The (100) face of BaSrZrTiO6 (space group No. 82) (5.7 Å thin film) was studied in PBEsol, where its E_vac − E_CBM equals 1.35 eV.
The (10-10) face of AgCl (space group No. 186) (3.6 Å thin film) was studied in HSE06@PBE, where its theoretical energy gap equals 3.29 eV. Measurements on bulk AgCl (face-centred cubic, Fm-3m) find a band gap of 3.3 eV.